When a phosphorus-on-sulfur substitution (site 2 of 3) in ordered VPtS₁.₅Se₂.₅ [Cm] (substituted fraction x = 1/6) is calculated with PBEsol+DMFT, the largest lasting moment of a d shell in the paramagnet is 1.151 μB and the largest instantaneous moment of a d shell is 2.018 μB.

We ran r²SCAN+rVV10 on an iron-on-nickel substitution (9-fold site) in Ni₄TiMg₃ [P4/mmm] (substituted fraction x = 1/16) (remark: doubtful) and found that its substitution energy is 0.80 eV.

When NiNbB₂ [Pnma] is calculated with PBEsol, the density of states within about 0.4 eV of the Fermi level is 0.381 states/eV per atom.

When AlAuLa(100) surface [Imm2] (film thickness 4.6 Å) is calculated with PBEsol, the density of states within about 0.2 eV of the Fermi level is 0.885 states/eV per atom.

We ran rev-vdW-DF2 on TaLaN₂O(110) surface [Pmc2₁] (film thickness 9.9 Å) (remark: doubtful: it includes the strain energy of another functional's geometry) and found that its surface energy is 1.97 J/m².

We ran PBEsol on ZnPrCsTe₃ [Cmcm] and found that its density of states within about 0.4 eV of the Fermi level is 0.942 states/eV per atom, its spin polarisation near the Fermi level is 99.91 % and its largest spin moment on one atom is 2.086 μB.

We ran r2SCAN on the (001) surface of Ba2NiO4 [I4/mmm] (6.4 Å film) and found that its mean distance to the nearest neighbour is 2.135 Å, its distance between the film's outermost nuclei is 3.743 Å and its shortest distance between two atoms is 1.872 Å.

We ran r²SCAN+SOC on a neutral Ga vacancy in Ca2InGaN2 [P4mm] (24-atom cell, from the pure elements) (remark: doubtful: it includes the strain energy of another functional's geometry) and found that its defect formation energy is 2.78 eV.

When a zinc-on-tin substitution in SnGa₃Ba₂ [Pmm2] (substituted fraction x = 1/4) is calculated with HSE06, the density of states within about 0.4 eV of the Fermi level is 0.413 states/eV per atom.

When BaCaRh6Ge4 [P6/mmm] is calculated with MS-B86bl, the computed band gap is 0.00 eV.

When VNbSb₄(010) surface [Cm] (film thickness 3.6 Å) is calculated with PBEsol, the density of states within about 0.2 eV of the Fermi level is 0.799 states/eV per atom, the spin polarisation near the Fermi level is 20.50 % and the largest spin moment on one atom is 1.420 μB.

When Sn₃AgPd₅ [P6₃/mcm] is calculated with MACE-MPA-0 (machine-learned potential), the bulk modulus is 113 GPa.

When a silicon-on-germanium substitution in PtPd₃Ge₂ [C2/c] (substituted fraction x = 1/8) is calculated with PBEsol, the density of states within about 0.4 eV of the Fermi level is 0.215 states/eV per atom.

We ran r2SCAN on Al₅Ni₂Co₂Ir(110) surface [P4mm] (film thickness 4.1 Å) (remark: doubtful) and found that its density of states within about 0.2 eV of the Fermi level is 0.541 states/eV per atom.

We ran mTASK on a phosphorus-on-selenium substitution (next to 4 Zn) in ordered Mg₀.₅Zn₀.₅S₀.₅Se₀.₅ [Cm] (11.1% P doping) (remark: doubtful) and found that its net spin moment of the cell is 0.989 μB.

When a lead-on-tin substitution in SnTi₄MgC₂ [P-6m2] (substituted fraction x = 1/4) is calculated with optB88-vdW, the density of states within about 0.4 eV of the Fermi level is 0.612 states/eV per atom.